| formula | space group | method | formation energy [eV atom⁻¹] |
|---|---|---|---|
| SrFe2O5 | C2/c | r2SCAN+U | -1.79 |
| Sr6(O2)7 | C2/m | r²SCAN | -1.86 |
| ZnSnSe2 | Pmn21 | r2SCAN+rVV10 | -0.63 |
| Co3NiPdPtCu4 | P4/mmm | r²SCAN | -0.07 |
| YIn3O3 | P3m1 | r²SCAN | -2.01 |
| CrIr2O7 | Cmc21 | r2SCAN+rVV10 | -1.17 |
| Sn2TaO6 | P2/c | r2SCAN+rVV10 | -2.32 |
| ScHf2O6 | P-62m | r²SCAN | -3.35 |
| Bi2ZrO6 | P312 | r²SCAN | -1.87 |
| MnZn3 | P63/mmc | r²SCAN | -0.10 |
| Ir2O3F | C2/m | r²SCAN | -1.00 |
| Al2B | P21/c | r²SCAN | -0.01 |